Formula  Symmetry  Case  Functional  Remark  Result
trigonal Ta₂N  P-31m  He bound to the Ta vacancy, helium with 3 N in its first coordination shell  r2SCAN+rVV10 on rescaled r2SCAN geometries  not checked against measurements  Eb of interstitial He to the vacancy (no ZPE, Eb > 0 for attraction) 3.74 eV; trapping energy of interstitial helium at the vacancy (positive if trapping is favourable, including r2SCAN zero-point energy) 3.75 eV
cubic TaC  Fm-3m  He bound to the Ta vacancy, helium with 6 C in its first coordination shell  DFT-r2SCAN  not checked against measurements  Eb of interstitial He to the vacancy (no ZPE, Eb > 0 for attraction) 4.96 eV; ZPE-corrected binding energy of interstitial helium to the vacancy (positive for attraction) 4.99 eV
cubic AlMo₃  Pm-3n  He bound to the Al vacancy, helium with 12 Mo in its first coordination shell  RPBE on rescaled r2SCAN geometries  not checked against measurements  Eb of interstitial He to the vacancy (no ZPE, Eb > 0 for attraction) 2.71 eV; trapping energy of interstitial helium at the vacancy (positive if trapping is favourable, including r2SCAN zero-point energy) 2.74 eV
cubic TiC  Fm-3m  He bound to the C vacancy, He coordination: 6 Ti + 12 C  DFT-r2SCAN  not checked against measurements  Eb of interstitial He to the vacancy (no ZPE, Eb > 0 for attraction) 3.00 eV; ZPE-corrected binding energy of interstitial helium to the vacancy (positive for attraction) 3.02 eV